potassium copper plutonium selenide (KCuPuSe$_{3}$) in Cmcm, orthorhombic by r²SCAN+rVV10 -> m$_{e}$* 9.50 m0
AsTeBr in P3m1, trigonal by r²SCAN+rVV10 -> m$_{e}$* 0.27 m0
calcium manganese neptunium oxide (Ca$_{2}$MnNpO$_{6}$) in R$\bar{3}$, rhombohedral by r²SCAN+U -> m$_{e}$* 3.10 m0
ZnSeO4 in I-4 by r2SCAN -> m$_{e}$* 0.58 m0
AlCl6LiTl2 in Fm-3m by r2SCAN -> m$_{e}$* 0.44 m0
C$_{17}$H$_{11}$IN$_{6}$ in Cc, monoclinic by r²SCAN+rVV10 -> m$_{e}$* 9.80 m0
CsNaThF6 in P-3 by r2SCAN -> m$_{e}$* 11.00 m0
rubidium scandium hafnium telluride (Rb$_{2}$Sc$_{2}$HfTe$_{6}$) in C2/m, monoclinic by r²SCAN+rVV10 -> m$_{e}$* 0.65 m0
Tl2HfTe3O12 in R-3m by r2SCAN -> m$_{e}$* 0.53 m0
cesium beryllium indium fluoride (CsBe$_{2}$InF$_{8}$) in C2/m, monoclinic by r2SCAN -> m$_{e}$* 0.94 m0
GeP$_{2}$S$_{6}$ in R3, rhombohedral by r²SCAN+rVV10 -> m$_{e}$* 0.48 m0
C$_{10}$H$_{15}$N$_{3}$O$_{5}$ in P2$_{1}$, monoclinic by r²SCAN+rVV10 -> m$_{e}$* 13.00 m0
mercury cadmium sulfide (Hg$_{3}$CdS$_{4}$) in I$\bar{4}$2m, tetragonal by r²SCAN+rVV10 -> m$_{e}$* 0.04 m0
Y$_{6}$NiSi$_{2}$S$_{14}$ in P3, trigonal by r2SCAN -> m$_{e}$* 6.80 m0
lead aluminum ruthenium oxide (PbAlRuO$_{6}$) in P$\bar{3}$1c, trigonal by r2SCAN -> m$_{e}$* 2.20 m0
cesium sodium thallium bromide (Cs$_{2}$NaTl$_{3}$Br$_{6}$) in C2/m, monoclinic by r²SCAN+rVV10 -> m$_{e}$* 0.49 m0
NaBaPO$_{4}$ in P3m1, trigonal by r2SCAN -> m$_{e}$* 0.51 m0
calcium silver fluoride (CaAg$_{2}$F$_{8}$) in P4/mcc, tetragonal by r2SCAN -> m$_{e}$* 2.40 m0
thallium actinium hafnium sulfide (Tl$_{2}$Ac$_{2}$HfS$_{6}$) in C2/m, monoclinic by r²SCAN+rVV10 -> m$_{e}$* 0.63 m0
magnesium vanadium oxide (MgV$_{4}$O$_{10}$) in Pm, monoclinic by r²SCAN+U -> m$_{e}$* 4.80 m0
intermetallic MgZrIrAl in F$\bar{4}$3m, cubic by r2SCAN -> m$_{e}$* 1.30 m0
barium lanthanum selenide (BaLa$_{2}$Se$_{4}$) in I$\bar{4}$2d, tetragonal by r²SCAN+rVV10 -> m$_{e}$* 0.76 m0
lanthanum silver aluminum sulfide (La$_{2}$AgAlS$_{5}$) in Cmc2$_{1}$, orthorhombic by r2SCAN -> m$_{e}$* 1.10 m0
T2-MgAl$_{2}$C$_{2}$ by r2SCAN -> m$_{e}$* 0.38 m0
C$_{12}$H$_{8}$Cu$_{2}$N$_{4}$S$_{3}$ in P2/c, monoclinic by r²SCAN+rVV10 -> m$_{e}$* 5.90 m0
rubidium magnesium scandium fluoride (RbMgScF$_{6}$) in Imma, orthorhombic by r2SCAN -> m$_{e}$* 2.80 m0
Ba2InSbO in P21/m by r²SCAN+rVV10 -> m$_{e}$* 0.22 m0
BaHf(PO$_{4}$)$_{2}$ in P$\bar{3}$m1, trigonal by r2SCAN -> m$_{e}$* 0.80 m0
Hg$_{3}$SiS$_{2}$F$_{6}$ in P$\bar{3}$m1, trigonal by r²SCAN+rVV10 -> m$_{e}$* 0.72 m0
Ti$_{2}$Te$_{2}$O$_{5}$F$_{5}$ in P2$_{1}$/m, monoclinic by r²SCAN+U+rVV10 -> m$_{e}$* 14.00 m0
CsPdScCl6 in P312 by r²SCAN+rVV10 -> m$_{e}$* 12.00 m0
SrMoO3(HAsO4)·H2O in C2/c by r2SCAN -> m$_{e}$* 1.80 m0